Computed values

[PBEsol] Ti2InC MAX phase: average DOS within approximately ±0.2 eV of the Fermi level = 0.308 states/eV per atom
[LDA] SnGe3 in P63mc, ε = +3% along [0001], all other strain components zero: average DOS within approximately ±0.2 eV of the Fermi level = 0.086 states/eV per atom, strain-induced change in total energy = 8.846 meV atom⁻¹, σ (uniaxial, tension positive) = 3.637 GPa
[LAK] TaNbO4 in Cmmm, under an applied pressure of 20 GPa: average DOS within approximately ±0.2 eV of the Fermi level = 0.404 states/eV per atom
[r2SCAN+rVV10] Ni4GeSi in P-6m2: average DOS within approximately ±0.2 eV of the Fermi level = 0.578 states/eV per atom
[PBE] FePt2Li in P4/mmm, using the FePt2Ni cell parameters: average DOS within approximately ±0.2 eV of the Fermi level = 0.706 states/eV per atom, average Fermi velocity = 3.897 10⁵ m/s, spin polarisation near the Fermi level = -47.67 %, maximum local spin moment = 3.034 μB
[PBEsol] CeFeCoGe2 in I-4m2: average DOS within approximately ±0.2 eV of the Fermi level = 1.084 states/eV per atom
[WC] ZrNiAl in P-62m: average DOS within approximately ±0.2 eV of the Fermi level = 0.533 states/eV per atom
[LDA] B2 TiCo in Pm-3m: average DOS within approximately ±0.2 eV of the Fermi level = 1.325 states/eV per atom, average Fermi velocity = 3.258 10⁵ m/s, maximum local spin moment = 0.000 μB
[revTPSS] AuAg3Sn4 in C2/m, on the lattice of AuCu3Sn4: average DOS within approximately ±0.2 eV of the Fermi level = 0.287 states/eV per atom
[r²SCAN] LiInAsCl in P-6m2: average DOS within approximately ±0.2 eV of the Fermi level = 1.061 states/eV per atom, average Fermi velocity = 2.292 10⁵ m/s
[PBEsol] ScCo4Si in P-6m2, biaxially strained by -2.4% in the (0001) plane: average DOS within approximately ±0.2 eV of the Fermi level = 1.222 states/eV per atom, spin polarisation near the Fermi level = -51.21 %, maximum local spin moment = 1.138 μB
[r²SCAN] NbH in I4/mmm, +1.5% biaxial strain in (001), no Poisson relaxation: average DOS within approximately ±0.2 eV of the Fermi level = 0.377 states/eV per atom, average Fermi velocity = 5.934 10⁵ m/s, strain-induced change in total energy = 5.330 meV atom⁻¹, direction-averaged in-plane stress σip (positive for tension) = 6.052 GPa
[PBE] FeCoCu in P3m1: average DOS within approximately ±0.2 eV of the Fermi level = 1.051 states/eV per atom, average Fermi velocity = 2.619 10⁵ m/s, spin polarisation near the Fermi level = -55.74 %, maximum local spin moment = 2.322 μB
[AM05] TiMo in Cmmm, +1.2% shear deformation between [100] and [010]: average DOS within approximately ±0.2 eV of the Fermi level = 1.163 states/eV per atom, average Fermi velocity = 4.560 10⁵ m/s, strain-induced change in total energy = 0.345 meV atom⁻¹, shear component of the stress tensor = 0.631 GPa
[rev-vdW-DF2] Ge2BiInTe5 in R3m: average DOS within approximately ±0.2 eV of the Fermi level = 0.255 states/eV per atom
[revPBE+D3(BJ)] Ba2InBi in Amm2, +3.6% shear deformation between [100] and [001]: average DOS within approximately ±0.2 eV of the Fermi level = 0.620 states/eV per atom, average Fermi velocity = 3.128 10⁵ m/s